When Cu2 Li6 O6 Zn1 (No. 12) is calculated with PBEsol, the frontier d-band width is 0.97 eV, the maximum hopping amplitude t<sub>max</sub> of the frontier d bands is 0.077 eV, the number of dimensions spanned by the strong hopping paths is 2 and the spread in frontier d-orbital energies ε<sub>d</sub> is 0.00 eV.